Calculated properties

According to r²SCAN+U+rVV10, triclinic Mn13(As6O12)2(OH)14 in P-1, triclinic (remark: the magnetic order is undecided) has a magnetization M of 0.06 μB/atom.
At the r²SCAN+U level, CaFe2Sb2(PO4)6 in R-3 shows a magnetization M of 0.00 μB/atom.
According to r2SCAN, monoclinic Au5Al6O12 in P2/m, monoclinic has a magnetization M of 0.00 μB/atom.
According to r²SCAN+rVV10, hexagonal KHgSnNb3S6 in P6_3, hexagonal has a magnetization M of 0.00 μB/atom.
At the r2SCAN level, trigonal Zr3GaC2Bi in P3m1, trigonal shows a magnetization M of 0.00 μB/atom.
According to r²SCAN+rVV10, rhombohedral LiAgF6 in R-3, rhombohedral has a magnetization M of 0.00 μB/atom.
At the vdW-DF-cx level, trigonal Sb(SeO3)F3 in P3, trigonal shows a magnetization M of 0.00 μB/atom.
According to r2SCAN, triclinic CrTe7O16 in P1, triclinic has a magnetization M of 0.00 μB/atom.
At the r²SCAN+rVV10 level, monoclinic Ti4WO11 in P2_1/m, monoclinic shows a magnetization M of 0.00 μB/atom.
At the r²SCAN+rVV10 level, tetragonal KLiZnGeAs4 in I-4, tetragonal shows a magnetization M of 0.00 μB/atom.
According to r2SCAN, orthorhombic ZrZnGa22As24 in Imm2, orthorhombic has a magnetization M of 0.00 μB/atom.
According to r2SCAN, orthorhombic Ac2TiO5 in Pnma, orthorhombic has a magnetization M of 0.00 μB/atom.
At the r2SCAN level, tetragonal Cu2SnBr5 in I4/m, tetragonal shows a magnetization M of 0.00 μB/atom.
At the r2SCAN level, rhombohedral HgPt4Te3 in R-3m, rhombohedral shows a magnetization M of 0.00 μB/atom.
At the r²SCAN+rVV10 level, monoclinic BiAl(BO3)2 in C2, monoclinic shows a magnetization M of 0.00 μB/atom.
According to r2SCAN, monoclinic Nb7Ir22Zn7 in C2/m, monoclinic has a magnetization M of 0.00 μB/atom.
According to r²SCAN+D4, CuPt2Se6 in P-31m has a magnetization M of 0.00 μB/atom.
According to r²SCAN+rVV10, trigonal Co2Al3Te8 in P-3m1, trigonal has a magnetization M of 0.00 μB/atom.
At the r2SCAN level, cubic ordered AcGa0.5Al0.5O3 in Fm-3m, cubic shows a magnetization M of 0.00 μB/atom.
At the r²SCAN+rVV10 level, orthorhombic YBiIn2S6 in Pmn2_1, orthorhombic shows a magnetization M of 0.00 μB/atom.
At the r2SCAN level, orthorhombic AlSiCN in Pca2_1, orthorhombic shows a magnetization M of 0.00 μB/atom.
At the rev-vdW-DF2 level, monoclinic AuTi3Cl5 in Cm, monoclinic shows a magnetization M of 0.00 μB/atom.
At the revTPSS level, tetragonal Ni2Se in P4/nmm, tetragonal shows a magnetization M of 0.00 μB/atom.
According to r²SCAN+rVV10, Rb2BiSbTe4 in R-3m has a magnetization M of 0.00 μB/atom.
At the r2SCAN level, cubic GaTaF6 in Ia-3, cubic shows a magnetization M of 0.00 μB/atom.
According to r2SCAN, tetragonal Y4Sc3S8 in I4/mmm, tetragonal has a magnetization M of 0.00 μB/atom.
At the r2SCAN level, MgPd5Au6 in P-3m1 shows a magnetization M of 0.00 μB/atom.
At the r2SCAN level, rhombohedral LaInSe2 in R-3m, rhombohedral shows a magnetization M of 0.00 μB/atom.
According to r2SCAN, Pd11Ag24I in Cm has a magnetization M of 0.00 μB/atom.
According to r2SCAN, Ca2ScRu2 in I4/mmm (remark: the magnetic order is undecided) has a magnetization M of 0.00 μB/atom.
At the r2SCAN level, monoclinic Ba2PdSn in P2_1/m, monoclinic shows a magnetization M of 0.00 μB/atom.
At the r²SCAN+rVV10 level, MgNiAl6V8O32 in R3 shows a magnetization M of 0.00 μB/atom.